DFT results

H-passivated Si(110) (one H per top-layer Si), recoil ejection of SiH from the surface, kick 25° from the outward normal at a random open azimuth to the group SiH as a whole, which has 3 Si-Si bonds to the surface and whose Si lies 1.22 Å below the highest atom, 1.25 nm² cell at 0 K; PBEsol on r2SCAN geometries (remark: the same calculation in r2SCAN missed its lab check on differences between elements' cohesive energies); energy to remove a neutral SiH fragment to infinity without any relaxation 7.33 eV